DFT results

Compound	System	Theory	Remark	LTC at 300 K with the defect modelled solely by changes in interatomic force constants [W/(m K)]
4H-carborundum	titanium substitutional on carbon, 4H, hexagonal C site, q=+1, 1 unpaired e⁻, Ti in a vacancy–interstitial-like position, 1·10²⁰ defects per cm³, free-carrier scattering neglected, orientation average	r2SCAN + T-matrix and Boltzmann transport	this method missed its lab check on dopants that give free carriers; the defect's scattering is probably a little low; leaves out scattering by the defect's spin or reorientation	180